| compound | space group | case | method | remark | result |
|---|---|---|---|---|---|
| clean Si₀.₅Ge₀.₅(100) with the p(2×2) buckled-dimer reconstruction | - | one impact of a neutral 5 eV H atom, normal impact, in-plane distance from the aim point 0.80 Å for outermost-layer Ge and 1.81 Å for Ge at depth 1.5 Å, sample at 0 K, depths referenced to the topmost host atom, negative outward | r2SCAN molecular dynamics | one trajectory, not a mean | substrate kinetic energy E_k at 0.3 fs 0.00 eV; substrate kinetic energy E_k at 2.3 fs 0.00 eV; substrate kinetic energy E_k at 4.2 fs 0.00 eV; substrate kinetic energy E_k at 6 fs 0.00 eV; substrate kinetic energy E_k at 7.7 fs 0.06 eV; substrate kinetic energy E_k at 8.4 fs 0.15 eV |
| Be | P6₃/mmc, hexagonal | tensile loading in the [0001] direction, uniaxial stress state | DFT-r2SCAN | - | minimum eigenvalue of the acoustic tensor at 12.5% tensile strain 30.0 GPa |
| strontium-doped Hf₀.₂₅Zr₀.₇₅O₂ in the polar Pca2_1 phase, Sr on 3.12% of cation sites with compensating V_O on 1.56% of O sites | - | stress-free cell, one SQS of composition Zr₂₄Hf₇SrO₆₃, uniform +P to -P reversal, polar ↔ spacer layers | r2SCAN+rVV10 | not checked against measurements | switching barrier E_b 51.0 meV per formula unit; end-point energy difference of the switching path (final minus initial) at fixed dopant arrangement 20.1 meV per formula unit; spontaneous polarisation along c, taken as half the switched charge 48.9 μC/cm² |
| wurtzite GaN | P6₃mc, hexagonal | Nᵢ–Ge_Ga center, net spin moment: 1 μB for charge +1, 0 μB for charge 0 | DFT-r2SCAN | the carrier changes its orbital on the way; from an extrapolated curve; such barriers missed their lab check, and real ones can be far lower | classical barrier for hole capture at charge state 0 (configuration-coordinate diagram) 0.09 eV |
| otherwise H-terminated Si(110) | - | band of the antisymmetric deformation of SiH3 bonded to Ge (mixed with the antisymmetric deformation of SiH3 bonded to Si; 2 modes per cell) at the reacting site after the step Si2H6(g) → SiH3* + SiH3* (at two bonded surface atoms (bare Si and bare Ge)), cell area 1.3 nm² | rev-vdW-DF2 | not checked against measurements; the product may have lower forms | surface-normal component of the infrared intensity per cell 4.0 km/mol |
| Ti₂AlN | P6₃/mmc, hexagonal | In_N center | DFT-r2SCAN | - | q_Bader(In) -1.03 e; In site moment, m(In) 0 μ_B; relaxation volume 27.5 Å3; shortest indium-titanium distance 2.42 Å; shortest indium-nitrogen distance 3.03 Å |
| initially bare MgO(100), then modified (O replaced by 2 Cl: 5.7 per nm²) | - | recoil ejection of MgCl from the surface, kick along the outward normal to the group MgCl as a whole with ligands that it shared with its neighbours, which has 5 Mg-Cl and 1 Cl-Mg bonds to the surface and whose Mg lies 1.42 Å below the highest atom, 1.41 nm² cell at 0 K | r2SCAN+rVV10 on r2SCAN geometries | not checked against measurements | energy cost of removing a neutral MgCl group with both fragment and surface held rigid 7.79 eV |
| Pb in place of Ba at the 180° domain wall on (100) in tetragonal BaTiO3 | - | with a and b clamped to SrTiO3, charge 0, defect at (0, 0, 0) of the non-polar parent's cell, one defect per 65 Å² of wall, wall moving held flat | PBEsol on r2SCAN+rVV10 geometries | not checked against measurements | E_b of the pristine domain wall (same wall area) 0.335 eV |